Calculated properties

CoPbH3 (#63) by PBE => density of states within about 0.2 eV of the Fermi level 0.475 states/eV per atom